Calculated properties

formula; space group; case; functional; remark; result
monoclinic HfO2; P2_1/c, monoclinic; missing O atom paired with Ca replacing Hf, charge -1, spin 1/2, on the O site with 3 Hf at a mean 2.08 Å, about C1 symmetry, nucleus: Hf with 6 O at 2.03 to 2.22 Å, with the most spin; PBEsol on HSE06 geometries; -; integrated spin magnetization in the atom's Voronoi volume 0.304 electrons
HI on Ir(111) in the presence of preadsorbed acac (3.1 ligands/nm²); -; 1.61 nm² cell, acac: acetylacetonate; RPBE//rev-vdW-DF2; "the same calculation in rev-vdW-DF2 missed its lab check on clean surfaces; an adsorbed state may be short-lived; the layer has a lower arrangement that the search missed; the search may have missed a lower arrangement of the layer; the clean surface was searched harder than the layer; the clean surface's cell may differ in width; it binds differently on the clean surface"; ΔE_ads relative to the clean surface (positive = weaker adsorption) 0.24 eV